DFT results

We ran DFT (PBEsol) on Zr3CuAu2Ga3Sn3 in P-1 (-2% biaxial strain in the (010) plane) and found that its calculated energy band gap is 0.00 eV. We ran DFT (PBEsol) on intermetallic TiV in Imma (remark: doubtful: the cell's symmetry or starting geometry may have kept it from a lower structure) and found that its electronic density of states near the Fermi level (within about 0.2 eV) is 1.518 states/eV per atom, its Fermi-surface average of vF is 2.366 10⁵ m/s, its intraband plasma frequency ωp (isotropic average) is 4.471 eV and its mean ρ0 × λ over crystal directions is 6.881 10⁻¹⁶ Ω m². We ran DFT (PBEsol) on LaIrZn in P-6m2 (+2.4% uniaxial strain along [1-100]) and found that its cell volume per atom is 21.3 Å³ per atom. We ran PET-OMAD-S+D3(BJ) (machine-learned potential) on Cs2SnClBr5 in I4mm and found that its lowest Γ-point phonon frequency excluding acoustic modes (imaginary reported as negative) is 37.45 1/cm. When In2AsSb in P4/nmm is calculated with DFT (PBEsol), the electronic density of states near the Fermi level (within about 0.2 eV) is 0.377 states/eV per atom. We ran hybrid DFT (HSE06) on Mg2CdHgTe4 (magnesium cadmium mercury telluride) in P3m1 (+1% biaxial strain in the (0001) plane) and found that its lowest Γ-point phonon frequency excluding acoustic modes (imaginary reported as negative) is 23.49 1/cm. When CsRbSiH6 in F-43m is calculated with DFT-LDA, the E_f is -0.35 eV per atom. We ran hybrid DFT (HSE06) on MgCu2In2S5 (magnesium copper indium sulfide) in Cm (+4.5% biaxial strain in the (010) plane, other dimensions held) (remark: doubtful: this method may have relaxed the cell to another structure than the given one) and found that its calculated energy band gap is 1.19 eV. When zinc-blende MgSe in F-43m (+2.4% biaxial strain in the (001) plane) is calculated with DFT-LDA, the E(ε) − E(0) is 3.421 meV/atom and the average in-plane stress (tensile positive) is 0.888 GPa. We ran DFT (PBEsol) on AuSb (gold antimonide) in P21/m and found that its E_f is -0.06 eV per atom. We ran DFT (PBEsol) on Ga2CrN3 (gallium chromium nitride) in C2/m and found that its cell volume per atom is 9.2 Å³ per atom. We ran HISS+SOC on intermetallic ScHfCu2 in I4/mmm and found that its calculated energy band gap is 0.00 eV.